First-principles data

We ran r2SCAN + transition-state theory with a kT/h prefactor on near-interfacial V_O in an amorphous HfO2/InGaZnO4 bilayer, both layers amorphous (0.7 Å into the amorphous HfO2 from interface 2, total charge +2, reaction: H in the O vacancy + H on a nearby anion → the vacancy + H2) (remark: one path at one site in one model; not checked against measurements) and found that its log10 of the zero-point-corrected reverse rate per second (at 125 °C) is 9.6 and its log10 of the zero-point-corrected reverse rate per second (at 400 °C) is 11.2.
We ran optB88-vdW//r2SCAN+rVV10 on the reaction AlMe3 → AlMe2* + Me* (AlMe3 = trimethylaluminium) at a full inhibitor layer of bis(dimethylamino)dimethylsilane (bound by SiMe2(NMe2)2 + H* → SiC4H12N* + C2H7N; 1.8 per nm²), less one molecule per cell, on OH-terminated amorphous Al2O3 (7.2 OH nm⁻²) (in-plane cell area 1.11 nm²) (remark: not checked against measurements; one patch of a glass that a learned potential made; the slab has a lower form) and found that its transition-state energy (relative to the separated reactants) is -1.41 eV, its activation barrier (from the adsorbed state) is 0.34 eV, its shift of the transition-state energy by the inhibitor (inhibited less uninhibited surface, each at its best site) is -0.23 eV and its reaction energy (from the separated reactants to the adsorbed products) is -1.93 eV.
When *SiCl2F → *SiCl2 + *F on NbSi2(10-12) (Si-terminated) is calculated with RPBE//rev-vdW-DF2 (remark: the saddle has no imaginary mode on a rigid slab), the activation barrier from the adsorbed reactant is 0.15 eV.
We ran HISS on near-interfacial V_O in an amorphous HfO2/InGaZn4O7 bilayer, both layers amorphous (0.9 Å into the amorphous InGaZn4O7 from interface 2, total charge 0, reaction: the O vacancy + H2 → 2 H on its cations) (remark: one path at one site in one model; an end point may not be fully relaxed; not checked against measurements) and found that its energy of the initial state relative to the neutral site alone and H2 in the gas is 0.68 eV and its energy of the final state relative to the neutral site alone and H2 in the gas is 0.14 eV.
We ran PBE0-D3(BJ)//ωB97X-D3(BJ) on gaseous Mn(CO)3 (name: tricarbonylmanganese) (remark: not checked against measurements) and found that its vertical ionization energy is 7.09 eV and its vertical electron affinity is 1.10 eV.
We ran scalar-relativistic r2SCAN on an isolated neutral Ne–Rb atom pair (positive sign corresponds to δ+ on Rb, lowest electronic state obtained) and found that its dipole moment (0.5 Å apart) is 3.27 D, its dipole moment (0.6 Å apart) is 2.57 D, its dipole moment (0.7 Å apart) is 0.74 D, its dipole moment (0.8 Å apart) is 1.38 D, its dipole moment (0.9 Å apart) is 1.20 D and its dipole moment (1 Å apart) is 0.76 D.
We ran ωB97M-V//ωB97X-D3(BJ) on the gas-phase dissociative ionization e⁻ + tmeda → (CH3)2NCH2CH2 + NMe2⁺ + 2 e⁻ (parent molecule: tetramethylethylenediamine) (remark: a ground state's spin is unsure; the ion is taken intact, though it has a lower isomer) and found that its thermochemical threshold energy at 0 K is 12.09 eV.
We ran rev-vdW-DF2 on the reaction Ti(NH)Br* → Ti(NH)* + Br* on N/Ti-terminated TiN(100) (remark: this method missed its lab check; the top lies below the separated reactants or products) and found that its activation barrier from the adsorbed reactant is 1.29 eV.
When a C atom (in C6H18N3Ti; bonded to 3 H and N; one of 6 alike) of the adsorbed product of the step Si-H* + Ti(NMe2)4 → Si-Ti(NMe2)3* + HNMe2 on H–Si(100)(2×1) with one Si–H bond per dimer atom (surface coverage 0.85 nm⁻²) is calculated with PBEsol ΔSCF on r2SCAN+rVV10 geometries (remark: its lab check passed, but had no case like this; the product may have lower forms), the core-level C 1s binding energy (from the vacuum level of the adsorbate-free surface, calibrated to one measured line) is 290.89 eV.
When the gas-phase oxidative addition of HCl to Mo(CO)5 to form MoHCl(CO)5 is calculated with PBE0-D3(BJ)//ωB97X-D3(BJ) (remark: the same calculation in ωB97M-V missed its lab check on activation energies; part of the path wasn't followed, so the barrier may be higher), the activation enthalpy at 298 K (from separated reactants, singlet path) is -7.7 kJ/mol.
We ran HSE06 on monoclinic (P21/c) Hf0.5Zr0.5O2 where Ga occupies 6.25% of the cation sites and F occupies 3.12% of the anion sites (relaxed lattice parameters and positions (zero stress), one Hf15Zr15Ga2O62F2 SQS, no configurational averaging) (remark: not checked against measurements) and found that its computed band gap (counting any defect levels) is 5.4 eV.
When one triplet O2 molecule in hydrogenated amorphous silicon carbide (SiC:H) with 42% H (modelled as Si40C44H60) (at one cell's bottleneck, in a ring of 9 Si and 9 C atoms, centred 1.55 Å from the nearest atom of the undisturbed glass, closest contact O to H 1.79 Å) is calculated with PBE0-D3(BJ) on r2SCAN+rVV10 geometries (remark: not checked against measurements; the glass is a bond-switching model; the search can miss sites where the gas takes an electron or reacts), the barrier to permeation (highest point of the easiest path through the glass, relative to the free gas) is 1.67 eV and the barrier to diffusion (highest point of the easiest path through the glass, relative to the lowest site) is 1.92 eV.
We ran r2SCAN on the inversion domain boundary of the type IDB* on (10-10) in CdS [P63mc] (repeated every 29 Å) (remark: not checked against measurements; a shift away from the gap comes only from the repetition) and found that its computed band gap narrowing is -0.009 eV, its valence band edge relative to the perfect crystal's is 0.008 eV and its conduction band edge relative to the perfect crystal's is 0.017 eV.
We ran rev-vdW-DF2 on single Li atom on freestanding 1H-TaS2 monolayer with an S divacancy formed by removing the top and bottom S atoms of one column (remark: not checked against measurements; assumes that the spin changes freely) and found that its barrier to pass through the sheet from where it lands is 2.83 eV.
When CH3 adsorbed on Si-terminated CoSi2(111) precovered with 16.1 Si per nm² (1.12 nm² cell) is calculated with rev-vdW-DF2, the shortest bond from adsorbate C to surface Si is 1.89 Å and the C-H bond length within the adsorbate is 1.10 Å.
We ran r2SCAN on wurtzite AlN co-doped with Ca (12.5% of cation sites) and Sn (12.5% of cation sites) (zero pressure, one Al36Ca6Sn6N48 SQS, single-domain state) (remark: not checked against measurements) and found that its elastic constant C11 is 308 GPa, its elastic constant C12 is 125 GPa, its elastic constant C13 is 104 GPa, its elastic constant C33 is 285 GPa and its elastic constant C44 is 91 GPa.